Ca2Bi2O7 (space group Imma), Zr substituting for Bi (site 1 of 2), 1 in 8 | LDA (remark: doubtful) | total magnetization of the cell 0.000 Bohr magnetons | maximum site-projected spin moment 0.000 Bohr magnetons